Simulation summary

1. low-density non-crystalline InGaZnO4 (mass density 5.24 g/cm³), In atom (with a share of the trapped electrons; neighbours O at 2.15, 2.26 and 2.30 Å; nearest metal In at 2.97 Å; 2.27 Å from the defect) at an O vacancy holding one H (charge -1; as H on metal; the missing O was bonded to 2 In and 2 Zn; nearest metals Zn at 2.1 Å, In at 2.2 Å, In at 2.3 Å, Zn at 2.3 Å and Ga at 3.4 Å): LAK on r2SCAN geometries (remark: such values missed their lab check, which had only other elements; a learned potential made the glass; it may ionize in a larger cell; metals trap two of the electrons, and in HSE06 such forms are almost never as stable as charge +1; the sign means little, as η is near 1) quadrupole coupling C_Q of ¹¹⁵In 358 MHz, field-gradient asymmetry η 0.94
2. one Sb atom on free-standing monolayer 1T-HfSe2 with one Se vacancy in the upper face, where it lands from below: r2SCAN+rVV10 (remark: this method missed its lab check) height above the sheet's mid-plane -3.24 Å
3. cubic AlPt [P213], isolated [111] nanowire with a diameter of 0.59 nm, made, 16-atom Al8Pt8 repeat unit: r2SCAN (remark: partly reconstructed from the ideal cut) density of states at the Fermi level 0.530 states/(eV atom)
4. an isolated pair of neutral Li and As atoms, lowest electronic state found, relative to the separate atoms: scalar-relativistic r2SCAN (remark: not checked against measurements) interaction energy (1.4 Å apart) 5.266 eV, interaction energy (1.5 Å apart) 3.286 eV, interaction energy (1.6 Å apart) 1.803 eV, interaction energy (1.8 Å apart) 0.022 eV, interaction energy (2 Å apart) -1.080 eV
5. Al(C2H5)3 on Al-terminated θ-CuAl2(001) with 8.2 preadsorbed Cl atoms per nm², periodic surface cell of 1.46 square nanometres: r2SCAN+rVV10//rev-vdW-DF2 (remark: the same calculation in rev-vdW-DF2 missed its lab check on clean surfaces; the surface itself rearranges) adsorption energy (negative if bound) -0.68 eV
6. hexagonal GaN, F–Ge complex (F_i–Ge_Ga), charge 0, atom: F with 1 Ge at 1.95 Å, 2 Ga at 1.99 Å and 6 N at 2.28 to 2.42 Å, part of the defect: r2SCAN Bader charge of F (ground state) -0.84 e
7. Ru(0001), with a quarter layer of O in hcp hollows (2×2), Si atom (bonded to 3 H, and to 3 Ru of the surface) of intact adsorbed SiH3, coverage 0.99 per nm²: r2SCAN ΔSCF on r2SCAN+rVV10 geometries (remark: its lab check passed, but had no case like this; at best metastable, as a reacted form is lower) core-level Si 2p3/2 binding energy (from the Fermi level, calibrated to one measured line) 99.40 eV
8. reaction Ta(NH3)Cl2* → Ta(NH3)Cl* + Cl* on ε-TaN(10-11): non-spin-polarized r2SCAN+rVV10//rev-vdW-DF2 (remark: the same calculation in rev-vdW-DF2 missed its lab check; these minima needn't be the lowest) forward barrier from the local minimum just before the transition state 0.065 eV, reverse barrier from the local minimum just after the transition state 0.582 eV
9. amorphous InGaZnO_x (In/Ga/Zn molar ratio 1/3/6), O atom (neighbours Ga at 1.87 Å (which has 4 O), Ga at 1.88 Å (4 O), Zn at 2.07 Å (4 O); 3.44 Å from the defect) at interstitial H (charge -1; as H on metal; nearest metals Zn at 1.6 Å, Ga at 2.4 Å, Zn at 2.8 Å, Zn at 2.9 Å and Zn at 3.0 Å): LAK ΔSCF on r2SCAN geometries (remark: not checked against measurements; a learned potential made the glass; usually not the lowest form at this charge; without the cell's charged background, about 0.2 eV higher per unit of positive charge) core-level O 1s binding-energy shift (relative to its element's mean in the defect-free film) 0.41 eV
10. solid Hf(C8H11)2Cl2 (C8H11 has SMILES Cc1c[c-](C)cc1C), molecular crystal, space group C2/c, 2 formula units per primitive cell, hypothetical packing copied from the Zr analogue: PBE0-D4//rev-vdW-DF2 (remark: the same calculation in rev-vdW-DF2 missed its lab check on differences between like compounds) static sublimation energy (no vibrations) 114.3 kJ/mol, sublimation enthalpy at 298 K (estimated as the static energy minus 2RT) 109.3 kJ/mol, D4 dispersion part of the static sublimation energy 118.8 kJ/mol
11. amorphous In-Ga oxide (In:Ga = 3:1), O atom (neighbours Ga at 1.83 Å (which has 4 O), In at 2.09 Å (5 O), In at 2.15 Å (5 O); 3.02 Å from the defect) at an O vacancy (charge 0; the missing O was bonded to 3 In and 1 Ga; nearest metals Ga at 1.5 Å, In at 1.8 Å, In at 2.4 Å, In at 3.3 Å and Ga at 3.3 Å), 1 eV broadening, energy scale calibrated to ZnO's measured peak: LAK with a full core hole on r2SCAN geometries (remark: not checked against measurements; a learned potential made the glass) peak cross-section of the O K-edge absorption (1st of 2 peaks) 0.76 Mb, peak cross-section of the O K-edge absorption (2nd of 2 peaks) 0.91 Mb
12. HF-induced Si–Si bond breaking in water at a SiF2-Si edge position of the H-passivated Si10 cage mimicking Si(100), 3 added explicit waters, c(etchant) = 1 mol/L, along the associative path: ωB97M-V/SMD//B3LYP-D4 (remark: this method missed its lab check; B3LYP-D4 and ωB97M-V disagree, so the saddle may be misplaced) gas-phase electronic part of the Gibbs energy barrier at 25 °C 34.6 kJ/mol, continuum solvation part of the Gibbs energy barrier at 25 °C -19.1 kJ/mol, zero-point part of the Gibbs energy barrier at 25 °C -6.1 kJ/mol, thermal enthalpy part of the Gibbs energy barrier at 25 °C 2.9 kJ/mol, entropic (-TΔS) part of the Gibbs energy barrier at 25 °C 45.9 kJ/mol
13. gas-phase ion-pair formation e⁻ + SiMe(CF3) → SiMe⁺ + CF3⁻ + e⁻: PBE0-D3(BJ)//ωB97X-D3(BJ) (remark: not checked against measurements) thermochemical threshold energy at 0 K 8.54 eV
14. reaction Ru(acac)(CO)* → Ru(acac)* + CO* on Al-terminated RuAl(100), acac: acetylacetonate: harmonic transition-state theory on RPBE//rev-vdW-DF2 (remark: the saddle has no imaginary mode on a rigid slab; the barrier may be too low, as DFT didn't follow the whole path) log10 of the forward rate constant in s⁻¹ (200 °C) -12.4, log10 of the forward rate constant in s⁻¹ (300 °C) -8.1, log10 of the forward rate constant in s⁻¹ (400 °C) -5.1, log10 of the backward rate constant in s⁻¹ (300 °C, per site at unit coverages) 0.0
15. Ag diffusion along the Σ7 (321)[-111] symmetric tilt grain boundary in fcc Au: r2SCAN (remark: this method missed its lab check) energy of the substitutional Ag above the most stable state of Ag there 0.00 eV, energy of the pair of substitutional Ag and a vacancy on Au sites above the most stable state of Ag there 0.31 eV, energy of the Ag interstitial or interstitialcy above the most stable state of Ag there 0.64 eV
16. the gas-phase reaction Hf(CH3O)(MeCp)2(CH3) + Si(NH2)4 → Hf(CH3O)(MeCp)2(NH2) + Si(CH3)(NH2)3, second reactant: a molecular model of an amino group; surface modeled: silicon nitride: ωB97M-V//ωB97X-D3(BJ) (remark: not checked against measurements) reaction enthalpy at 298 K -17.5 kJ/mol, Gibbs energy of reaction at 100 °C and 1 bar -24.9 kJ/mol, Gibbs energy of reaction at 200 °C and 1 bar -27.1 kJ/mol, Gibbs energy of reaction at 300 °C and 1 bar -29.4 kJ/mol, Gibbs energy of reaction at 400 °C and 1 bar -31.6 kJ/mol